First-principles data

r2SCAN+rVV10 predicts that rhombohedral CoLa7Br12 (R-3, rhombohedral) has an electrons per atom (filled shells, La 5d) of 1.9, a band centre from the valence band top (filled shells, La 5d) of -3.16 eV, an electrons per atom (filled shells, La 4f) of 0.2, a band centre from the valence band top (filled shells, La 4f) of -2.74 eV, an electrons per atom (filled shells, Co 3d) of 7.7 and a band centre from the valence band top (filled shells, Co 3d) of -2.14 eV. DFT-r2SCAN gives tetragonal HgLa2Ge2 (P4/mbm, tetragonal) an electrons per atom (filled shells, La 5d) of 2.2, a band centre from the Fermi level (filled shells, La 5d) of -2.12 eV, an electrons per atom (filled shells, La 4f) of 0.2, a band centre from the Fermi level (filled shells, La 4f) of -1.48 eV, an electrons per atom (filled shells, Hg 5d) of 9.9 and a band centre from the Fermi level (filled shells, Hg 5d) of -7.30 eV. DFT-r2SCAN predicts that K2CaRhO4 (P2/m) has an electrons per atom (filled shells, K 3p) of 5.9, a band centre from the Fermi level (filled shells, K 3p) of -13.84 eV, an electrons per atom (filled shells, Rh 4d) of 7.1, a band centre from the Fermi level (filled shells, Rh 4d) of -3.25 eV, an electrons per atom (filled shells, O 2p) of 5.1 and a band centre from the Fermi level (filled shells, O 2p) of -3.00 eV. DFT-r2SCAN predicts that hexagonal Zn3Au2NiZr3 (P-62m, hexagonal) has an electrons per atom (filled shells, Zn 3d) of 9.9 and a band centre from the Fermi level (filled shells, Zn 3d) of -7.18 eV. r2SCAN+U gives BaYFe2O5 (Pmma) an electrons per atom (filled shells, Ba 5p) of 5.9, a band centre from the valence band top (filled shells, Ba 5p) of -12.65 eV, an electrons per atom (filled shells, Y 4d) of 1.2, a band centre from the valence band top (filled shells, Y 4d) of -4.28 eV, an electrons per atom (filled shells, Fe 3d) of 6.0 and a band centre from the valence band top (filled shells, Fe 3d) of -4.84 eV. DFT-r2SCAN gives tetragonal GaRuZrSc (P4mm, tetragonal) an electrons per atom (filled shells, Sc 3d) of 1.8, a band centre from the Fermi level (filled shells, Sc 3d) of -2.34 eV, an electrons per atom (filled shells, Zr 4d) of 3.0, a band centre from the Fermi level (filled shells, Zr 4d) of -2.49 eV, an electrons per atom (filled shells, Ru 4d) of 7.4 and a band centre from the Fermi level (filled shells, Ru 4d) of -2.66 eV. r2SCAN+U predicts that trigonal Ni2HgK3F9 (P-3m1, trigonal) has an electrons per atom (filled shells, K 3p) of 6.0, a band centre from the valence band top (filled shells, K 3p) of -11.05 eV, an electrons per atom (filled shells, Hg 5d) of 9.9, a band centre from the valence band top (filled shells, Hg 5d) of -4.09 eV, an electrons per atom (filled shells, Ni 3d) of 8.1 and a band centre from the valence band top (filled shells, Ni 3d) of -1.59 eV. DFT-r2SCAN predicts that tetragonal Sn2Ni7SiP2 (I4/mmm, tetragonal) has an electrons per atom (filled shells, Ni 3d) of 8.9, a band centre from the Fermi level (filled shells, Ni 3d) of -2.36 eV, an electrons per atom (filled shells, Sn 5s) of 1.6, a band centre from the Fermi level (filled shells, Sn 5s) of -7.24 eV, an electrons per atom (filled shells, Sn 5p) of 2.6 and a band centre from the Fermi level (filled shells, Sn 5p) of -3.45 eV.